- rhombohedral Sc2AsTe [R3m]: r²SCAN lattice constant a 3.931 Å, lattice constant c 20.62 Å, density 5.278 g/cm³, mean distance to the nearest neighbour 2.769 Å